DFT results

r2SCAN+rVV10 gives K2CuAuI4 in Fmm2, #42 a mass density of 4.76 g/cc and an atomisation energy per atom of 2.80 eV per atom.
When Li2SO4 (α, monoclinic, P21/c) is measured, the density is 2.21 g/cm³. PBEsol gives lithium sulfate in I-42m, #121 a mass density of 2.26 g/cc.
r2SCAN predicts that KBe4SiAs2 in P4/mmm, #123 has a mass density of 3.13 g/cc, a signed distance to the hull of all other phases (positive above) of 69 meV atom⁻¹, an atomisation energy per atom of 3.52 eV per atom and a density of states at the Fermi energy of 0.19 per eV per atom.
r2SCAN predicts that NaLaNi3As3O in P4/nmm has a mass density of 6.37 g/cc, a signed distance to the hull of all other phases (positive above) of 2 meV atom⁻¹, an atomisation energy per atom of 4.51 eV per atom and a density of states at the Fermi energy of 0.50 per eV per atom.
r2SCAN predicts that La2ZnO4 in I4/mmm has a mass density of 6.99 g/cc, a signed distance to the hull of all other phases (positive above) of 73 meV atom⁻¹ and an atomisation energy per atom of 5.98 eV per atom.
r2SCAN gives ThRhBi in F-43m, #216 a mass density of 11.53 g/cc, a signed distance to the hull of all other phases (positive above) of -208 meV atom⁻¹ and an atomisation energy per atom of 5.53 eV per atom.
r2SCAN gives Rb5TlS4 in P-42m a mass density of 3.35 g/cc, a signed distance to the hull of all other phases (positive above) of 279 meV atom⁻¹ and an atomisation energy per atom of 2.59 eV per atom.
r2SCAN gives Ru2AlB2 in Cmmm a mass density of 7.93 g/cc, an atomisation energy per atom of 6.09 eV per atom and a density of states at the Fermi energy of 0.319 per eV per atom.
LDA gives NaPd2In in I4/mmm, #139 a mass density of 9.06 g/cc and a density of states at the Fermi energy of 0.23 per eV per atom.
r2SCAN predicts that Zn2PF in I-42d, #122 has a mass density of 4.31 g/cc, a signed distance to the hull of all other phases (positive above) of 157 meV atom⁻¹ and an atomisation energy per atom of 2.79 eV per atom.
When YH3 (hexagonal, P-3c1) is measured, the density is 3.946 g/cm³. r2SCAN gives yttrium trihydride in I4/mmm, #139 a mass density of 4.45 g/cc, an atomisation energy per atom of 3.41 eV per atom and a density of states at the Fermi energy of 0.057 per eV per atom.
r2SCAN+rVV10 gives Tl2Te3Br in Cmcm, #63 a mass density of 7.13 g/cc, a signed distance to the hull of all other phases (positive above) of 43 meV atom⁻¹, an atomisation energy per atom of 2.65 eV per atom and a density of states at the Fermi energy of 0.28 per eV per atom.
r2SCAN predicts that AgTh3AsO5 in P4/nmm, #129 has a mass density of 9.88 g/cc, a signed distance to the hull of all other phases (positive above) of 2 meV atom⁻¹ and an atomisation energy per atom of 7.11 eV per atom.
r2SCAN gives TiNbSbO6 in P2_1/c, #14 a mass density of 5.12 g/cc, a signed distance to the hull of all other phases (positive above) of 58 meV atom⁻¹ and an atomisation energy per atom of 6.00 eV per atom.
r2SCAN+rVV10 predicts that Sr3SnN in Pm-3m, #221 has a mass density of 4.64 g/cc, a signed distance to the hull of all other phases (positive above) of 10 meV atom⁻¹, an atomisation energy per atom of 3.64 eV per atom and a density of states at the Fermi energy of 0.76 per eV per atom.
As measured, Pr3Ga5O12 (Ia-3d) has a density of 6.4 g/cm³ (garnet). PBEsol gives Pr3Ga5O12 in Ia-3d, #230 a mass density of 6.45 g/cc.